At the RPBE ΔSCF on r²SCAN+rVV10 geometries level, a surface Ru atom (bonded to H and 9 Ru; 1.2 Å below the adsorbate-free surface's top heavy atom; one of 2 alike) beside reacted SiH3Cl (split into ClHSi (on O and Ru) and 2 × H (on Ru)) on (0001) face of ruthenium with 25% of its hcp hollows filled by oxygen in a 2×2 superstructure (adsorbed at an areal density of 0.99/nm²) (remark: its lab check passed, but had no case like this; other products may be lower) shows an EB(Ru 3d5/2) (EF = 0, calibrated to one experimental line) of 279.56 eV and a Ru 3d5/2 binding energy shift relative to the substrate peak of -0.44 eV.